RhFeAs<sub>4</sub> (P2/m, monoclinic) | r2SCAN meta-GGA | elastic tensor component C<sub>46</sub>: -7.2 GPa
Zr<sub>7</sub>Y (Fm-3m, cubic) | r2SCAN meta-GGA | V/N: 24 Å3/atom
PdHfAs (I4/mmm, tetragonal) | r2SCAN meta-GGA | ε<sub>2</sub>^inter(0.5 eV): 42 | ε<sub>2</sub>^inter(0.75 eV): 28 | ε<sub>2</sub>^inter(1 eV): 26 | ε<sub>2</sub>^inter(1.25 eV): 24 | ε<sub>2</sub>^inter(1.5 eV): 21 | ε<sub>2</sub>^inter(2 eV): 18
Y2Ag2Al3 (C2/m) | r2SCAN meta-GGA (remark: metallic, and in good metals electrons carry most of the heat) | bulk/shear modulus ratio: 1.69 | longitudinal speed of sound: 5.28 km s⁻¹ | speed of sound (transverse waves): 3.03 km s⁻¹ | average sound speed v<sub>avg</sub>: 3.37 km s⁻¹ | Debye temp.: 366 K | minimum phonon thermal conductivity: 0.84 W m⁻¹ K⁻¹
Y<sub>8</sub>SbTe<sub>4</sub>Se<sub>3</sub> (R-3m, rhombohedral) | r2SCAN+rVV10 | unscreened free-carrier plasma energy ħω_p: 3.19 eV | smallest principal value of unscreened ħω_p: 2.44 eV | lowest plasmon energy: 15.96 eV | localized surface plasmon resonance quality factor −ε<sub>1</sub>/ε<sub>2</sub> at 633 nm: 0.27 | opaque-surface solar absorptance α<sub>sol</sub>: 51 % | visible transmittance T<sub>vis</sub> at a film thickness of 10 nm: 62 %
Sr2AgGa (P4/mmm) | r2SCAN meta-GGA | unscreened free-carrier plasma energy ħω_p: 4.51 eV | smallest principal value of unscreened ħω_p: 4.27 eV | lowest plasmon energy: 8.16 eV | localized surface plasmon resonance quality factor −ε<sub>1</sub>/ε<sub>2</sub> at 633 nm: 0.50 | opaque-surface solar absorptance α<sub>sol</sub>: 34 % | visible transmittance T<sub>vis</sub> at a film thickness of 10 nm: 43 %
GaLaSe<sub>2</sub> (Cm, monoclinic) | r2SCAN+rVV10 | n-type DOS effective mass: 1.0 m₀ | effective density of states at the conduction band edge at 300 K: 2.7e+19 cm^-3 | CB1–CB2 separation: 0.86 eV | hole effective mass: 0.40 m₀ | hole DOS effective mass: 0.39 m₀ | N<sub>V</sub> (300 K): 6.1e+18 cm^-3
Ga<sub>3</sub>ZnAs<sub>4</sub> (I-42m, tetragonal) | r2SCAN meta-GGA | bulk resistivity times mean free path along the axis where the product is largest: 23.8 ×10⁻¹⁶ Ω m²
MgSrO<sub>2</sub> (Pnma, orthorhombic) | r2SCAN meta-GGA | bulk/shear modulus ratio: 1.42 | longitudinal speed of sound: 5.45 km s⁻¹ | speed of sound (transverse waves): 3.28 km s⁻¹ | average sound speed v<sub>avg</sub>: 3.63 km s⁻¹ | Debye temp.: 450 K | minimum phonon thermal conductivity: 1.2 W m⁻¹ K⁻¹
Ni<sub>2</sub>Zr<sub>2</sub>Hf (P4/mbm, tetragonal) | r2SCAN meta-GGA | calculated E<sub>g</sub>: 0.0 eV
WPt2Cu (P4/mmm) | r2SCAN meta-GGA | bulk resistivity times mean free path along the axis where the product is largest: 11.3 ×10⁻¹⁶ Ω m²
Rb<sub>2</sub>HAsO<sub>4</sub>·6H<sub>2</sub>O (Cc, monoclinic) | r2SCAN meta-GGA | V/N: 11 Å3/atom